Calculated properties

When Sn2TaS4Se2 (#156) is calculated with r²SCAN+D3(BJ) (remark: doubtful: it includes the strain energy of another functional's geometry), the ΔH_f is -0.48 eV atom⁻¹.

We ran DFT-r2SCAN on AuPd2SnBi intermetallic (#156) and found that its ΔH_f is -0.01 eV atom⁻¹.

We ran DFT-HSE06 on MnRuZn4 intermetallic (#71) (remark: not the ground state) and found that its ΔH_f is -0.15 eV atom⁻¹.

We ran MACE-MPA-0 (machine-learned potential) on CuCo5 (Cmmm) and found that its ΔH_f is 0.08 eV atom⁻¹.

When ordered Mg0.2Hg0.8Se0.2Te0.8 (#44) is calculated with DFT-PBEsol, the ΔH_f is -0.31 eV atom⁻¹.

We ran DFT-PBEsol on InGaAl5N7 (indium gallium aluminum nitride) (#160) and found that its ΔH_f is -1.06 eV atom⁻¹.

We ran DFT-PBEsol on FeIr4Zn2Sn intermetallic (#123) and found that its ΔH_f is -0.11 eV atom⁻¹.

We ran DFT (LDA) on M'-lutetium tantalate (remark: doubtful: it includes the strain energy of another functional's geometry) and found that its ΔH_f is -3.59 eV atom⁻¹.

When MoCo2NiSi5 (molybdenum cobalt nickel silicide) (#8) is calculated with DFT-r2SCAN, the ΔH_f is -0.35 eV atom⁻¹.

We ran SevenNet-l3i5 (machine-learned potential) on UPS (#129) and found that its ΔH_f is -1.18 eV atom⁻¹.

We ran DFT-r2SCAN on PbSnZnSe3 (lead tin zinc selenide) (#11) and found that its ΔH_f is -0.57 eV atom⁻¹.

We ran SCAN+rVV10 on MoWSi3C5 (#160) (remark: doubtful: it includes the strain energy of another functional's geometry) and found that its ΔH_f is 0.19 eV atom⁻¹.

We ran DFT-PBEsol on Cr3Ni intermetallic (#223) and found that its ΔH_f is 0.05 eV atom⁻¹.

We ran SOGGA on HgCu2SiTe4 (#31) and found that its ΔH_f is -0.05 eV atom⁻¹.

When MgLa2FeO6 (C2/m) is calculated with WC (remark: doubtful: it includes the strain energy of another functional's geometry), the ΔH_f is -2.96 eV atom⁻¹.

When TiNbGa2As2 (titanium niobium gallium arsenide) (#99) is calculated with DFT-PBEsol, the ΔH_f is -0.52 eV atom⁻¹.

We ran DFT-r2SCAN on HfV2N (hafnium vanadium nitride) (#129) and found that its ΔH_f is -0.97 eV atom⁻¹.

When NbPdAg intermetallic (#107) is calculated with RPA@r²SCAN, the ΔH_f is -0.03 eV atom⁻¹.

When C5H8NO3PS (P21/c) is calculated with PBEsol+D3 (remark: doubtful: it includes the strain energy of another functional's geometry), the ΔH_f is -0.61 eV atom⁻¹.

When LaScAl2O6 (lanthanum scandium aluminum oxide) (#164) is calculated with RPA@r²SCAN, the ΔH_f is -3.39 eV atom⁻¹.

We ran vdW-DF-cx on ordered Hf1.5Ti0.5BiAs (#187) (remark: doubtful: it includes the strain energy of another functional's geometry) and found that its ΔH_f is -0.64 eV atom⁻¹.

When Pb2LaNbO6 (lead lanthanum niobium oxide) (#12) is calculated with vdW-DF2, the ΔH_f is -2.63 eV atom⁻¹.

When La2FeCoO6 (lanthanum iron cobalt oxide) (#148) is calculated with SOGGA, the ΔH_f is -2.41 eV atom⁻¹.

We ran DFT-r2SCAN on Ge2STe (Pmc21) (remark: doubtful: it relaxed to a cell whose proportions differ from the given one's by over 8%) and found that its ΔH_f is -0.07 eV atom⁻¹.